step SiI* → I* + Si* on HfSi(210) (Si termination, axes b < c < a)
functional: harmonic transition-state theory on r2SCAN+rVV10//rev-vdW-DF2
remark: the same calculation in rev-vdW-DF2 missed its lab check on barriers
log10 of the forward rate constant in s⁻¹ (200 °C): 11.5
log10 of the forward rate constant in s⁻¹ (300 °C): 11.7
log10 of the forward rate constant in s⁻¹ (400 °C): 11.8
log10 of the backward rate constant in s⁻¹ (300 °C, per site at unit coverages): 7.5

clean β-Si3N4(0001) surface, N atom (in C11H22HfN3; bonded to 2 C and Hf, and to Si of the surface; one of 2 alike) of reacted HfCp(NMe2)3 (split into C11H22HfN3 (on N and Si) and H (on N)), coverage 0.67 per nm²
functional: PBEsol ΔSCF on r2SCAN+rVV10 geometries
remark: its lab check passed, but had no case like this; the surface is metastable, as it has a lower form; other products may be lower
core-level N 1s binding energy (from the vacuum level of the adsorbate-free surface, calibrated to one measured line): 404.79 eV
core-level N 1s binding-energy shift (relative to the substrate's own line): 1.98 eV

clean (100)-oriented TiN surface, In atom (in C2H6In; bonded to 2 C, and to N and Ti of the surface) of the adsorbed product of the step InMe3 → InMe2* + Me*, coverage 0.86 per nm²
functional: r2SCAN on r2SCAN+rVV10 geometries
remark: the product may have lower forms
Bader charge of In (ground state): 0.62 e
Bader charge of In (with the core hole, counting its charge): 0.84 e
adsorbate's gain of Bader electrons with the core hole (which overstates the charge transfer): 0.74

adsorbate-free Ge(100) with tilted dimers in a p(2×2) arrangement, band of the antisymmetric Si-C stretch of CH3 bonded to Si (mixed with the rock of CH3 bonded to Si; one mode per cell) at the reacting site after the step SiMe3(NMe2) → SiMe3* + NMe2*, 1.3 nm² cell
functional: rev-vdW-DF2
remark: the product may have lower forms
mean length of the stretching bonds: 1.884 Å